C13H14N6O2 [P-1] | r2SCAN+rVV10 | effective mass of holes at 2° to the b-axis 5.7 mₑ | mh at 7° to [100] 11 mₑ
Ti4Fe8GeSi3 [R-3m] | r2SCAN meta-GGA | effective hole mass parallel to the ab plane 0.60 mₑ | hole effective mass along c 0.62 mₑ